Task: estimate the HSE06 on r²SCAN geometries result for an O atom (bonded to 1 In and 2 Ga; 2.73 Å from the defect) at an O vacancy holding one H (charge -1; as H on metal; the missing O was bonded to 1 In, 2 Ga and 1 Zn; nearest metals Zn at 1.8 Å, Ga at 2.2 Å, Ga at 2.4 Å, In at 2.5 Å and Ga at 2.9 Å) in amorphous InGaZnO4 (remark: such values missed their lab check; a learned potential made the glass; it may ionize in a larger cell; metals trap two of the electrons, and in HSE06 such forms are almost never as stable as charge +1; includes a lasting rearrangement of the glass).
Answer: ¹⁷O QCC (C_Q) 5.35 MHz